DFT results

- the reaction Ni(CO)4* → Ni(CO)3* + CO* on Al/Ni-terminated NiAl(110) precovered with 3.2 CH3 per nm², 0.94 nm² cell: harmonic transition-state theory on RPBE//rev-vdW-DF2 (remark: it may split as it lands; may be too fast, as any rise to the separated fragments isn't counted) log10 k_f(200 °C) in s⁻¹ 12.3, log10 k_f(300 °C) in s⁻¹ 12.3, log10 k_f(400 °C) in s⁻¹ 12.4
- 1,2,4-triazole adsorbed on Si(100)-(2×1), with one H on each dimer atom, coverage 0.85 per nm², intact: r2SCAN+rVV10 Bader charge on the adsorbate (net, positive for electron loss) 0.01 e, shift in the local vacuum level above the surface upon adsorption -0.57 eV
- amorphous HfO2 with 6.7 OH per nm², reaction O-H* + Ru(C6H6)(chd) → O-Ru(C6H6)(chd·H)* (Ru(C6H6)(chd) = (benzene)(1,3-cyclohexadiene)ruthenium), 1.19 nm² cell, gas at 10 Pa: transition-state theory on optB88-vdW//r2SCAN+rVV10 (remark: r2SCAN+rVV10 missed its lab check on sticking probabilities; a lower path may exist; one patch of a glass that a learned potential made; the product can fall back, so it assumes a further step that takes 1 s) lg(r_net / s⁻¹) per site, competing pathways excluded, T = 150 °C -7.5, lg(r_net / s⁻¹) per site, competing pathways excluded, T = 250 °C -8.0, lg(r_net / s⁻¹) per site, competing pathways excluded, T = 350 °C -9.1, lg(r_net / s⁻¹) per site, competing pathways excluded, T = 450 °C -9.9
- a-InGaZnO (In:Ga:Zn = 3:1:2), In atom (bonded to 5 O; 3.58 Å from the defect) at an O vacancy holding one H (charge -1; as H on metal; the missing O was bonded to 2 In, 1 Ga and 1 Zn; nearest metals Zn at 1.9 Å, Ga at 2.0 Å, In at 2.1 Å, In at 2.4 Å and Ga at 3.4 Å): LAK on r2SCAN geometries (remark: such values missed their lab check, which had only other elements; a learned potential made the glass; it may ionize in a larger cell; metals trap two of the electrons, and in HSE06 such forms are almost never as stable as charge +1) ¹¹⁵In NMR quadrupolar coupling parameter C_Q -175 MHz